Computed values

At the r²SCAN level, gadolinium at the aluminum position (Gd_Al) in Al7 B1 N8 (space group Cm, monoclinic) (chemically ordered alloy, 4b site, 4 N neighbors, mean bond length 1.90 Å) shows an unpaired electron count excluding 4f shells at charge +2 of 0.0, an unpaired electron count excluding 4f shells at charge 0 of 0.0, an unpaired electron count excluding 4f shells at charge -1 of 1 and an unpaired electron count excluding 4f shells at charge -2 of 0.0.